First-principles data

o-hafnia [Pca2₁], carbon-hydrogen pair (C_O–Hᵢ), charge 0, spin 1/2, on the O site with 3 Hf at a mean 2.10 Å, about C1 symmetry, nucleus: O with 3 Hf at 2.04 to 2.19 Å, 2.62 Å from the atom with the most spin / DD-PBE0 on HSE06 geometries (remark: this charge is never the stable one; the electron may be partly the host's own) / isotropic ¹⁷O HFCC -20.8 MHz / anisotropic part b of the ¹⁷O hyperfine interaction (A∥ = a_iso + 2b) -9.20 MHz / ¹⁷O quadrupole coupling constant 1.46 MHz / Voronoi spin population of the atom 0.055 electrons
α-aluminum oxide, fluorine-gallium pair (FO–GaAl), charge 0, spin 1/2, about C1 symmetry, nucleus: O with 3 Al at 1.85 to 1.98 Å and 1 Ga at 2.02 Å, 2.02 Å from the atom with the most spin / PBEsol on HSE06 geometries (remark: this charge is never the stable one) / isotropic ¹⁷O HFCC -18.3 MHz / anisotropic part b of the ¹⁷O hyperfine interaction (A∥ = a_iso + 2b) -2.68 MHz / ¹⁷O quadrupole coupling constant 2.14 MHz / Voronoi spin population of the atom 0.016 electrons
m-zirconium dioxide, magnesium-niobium pair (MgZr–NbZr), charge -2, spin 1/2, about C1 symmetry, nucleus: O with 1 Zr at 1.98 Å, 1 Nb at 1.99 Å and 1 Mg at 2.16 Å, 1.99 Å from the atom with the most spin / hybrid DFT (HSE06) / isotropic ¹⁷O HFCC 4.04 MHz / anisotropic part b of the ¹⁷O hyperfine interaction (A∥ = a_iso + 2b) -4.04 MHz / Voronoi spin population of the atom 0.034 electrons / s-orbital spin population in the atom's PAW sphere -0.001 electrons / net p-electron spin within the atom's projector augmented-wave sphere 0.004 electrons
ordered Hf₀.₅Zr₀.₅O₂ [Pc], strontium-vacancy pair (SrHf–VO), polar orthorhombic phase, Hf and Zr in alternate (001) planes, charge +1, spin 1/2, on the O site with 2 Hf and 1 Zr at a mean 2.11 Å, about C1 symmetry, nucleus: O with 1 Hf at 2.11 Å, 2 Zr at 2.17 to 2.18 Å and 1 Sr at 2.72 Å, 2.67 Å from the atom with the most spin / hybrid DFT (HSE06) (remark: this charge is never the stable one) / isotropic ¹⁷O HFCC -5.14 MHz / anisotropic part b of the ¹⁷O hyperfine interaction (A∥ = a_iso + 2b) -3.21 MHz / Voronoi spin population of the atom 0.017 electrons / s-orbital spin population in the atom's PAW sphere 0.001 electrons / net p-electron spin within the atom's projector augmented-wave sphere 0.015 electrons
β-gallium(III) oxide, selenium on the oxygen site (SeO), charge +3, spin 1/2, on the O site with 3 Ga at a mean 1.91 Å, about C1 symmetry, nucleus: O with 3 Ga at 1.81 to 1.94 Å, 2.98 Å from the atom with the most spin / PBEsol on HSE06 geometries (remark: this charge is never the stable one) / isotropic ¹⁷O HFCC -7.79 MHz / anisotropic part b of the ¹⁷O hyperfine interaction (A∥ = a_iso + 2b) -7.26 MHz / ¹⁷O quadrupole coupling constant 6.20 MHz / Voronoi spin population of the atom 0.046 electrons
periclase (magnesia), nitrogen-vacancy pair (NO–VMg), charge -1, spin 1, about C2v symmetry, nucleus: O with 6 Mg at 2.08 to 2.14 Å, 2.93 Å from the atom with the most spin, mean of 2 alike / r2SCAN on HSE06 geometries (remark: in a test radical the isotropic part was over 25% off the all-electron value) / isotropic ¹⁷O HFCC -5.17 MHz / anisotropic part b of the ¹⁷O hyperfine interaction (A∥ = a_iso + 2b) -4.67 MHz
alpha-quartz silicon dioxide, tin-tin pair (SnSi–SnSi), charge -1, spin 1/2, about C1 symmetry, nucleus: O with 2 Sn at 1.97 to 2.03 Å, with the most spin / DD-PBE0 on HSE06 geometries (remark: a lower, rearranged state exists) / isotropic ¹⁷O HFCC -116 MHz / anisotropic part b of the ¹⁷O hyperfine interaction (A∥ = a_iso + 2b) -63.3 MHz / ¹⁷O quadrupole coupling constant 6.26 MHz / Voronoi spin population of the atom 0.361 electrons
argutite (germania), rhodium on the germanium site (RhGe), charge 0, spin 1/2, about D2h symmetry, nucleus: O with 2 Ge at 1.86 to 1.89 Å and 1 Rh at 1.95 Å, 1.95 Å from the atom with the most spin, mean of 4 alike / r2SCAN on HSE06 geometries (remark: in a test radical the isotropic part was over 25% off the all-electron value) / isotropic ¹⁷O HFCC -5.32 MHz / anisotropic part b of the ¹⁷O hyperfine interaction (A∥ = a_iso + 2b) -7.59 MHz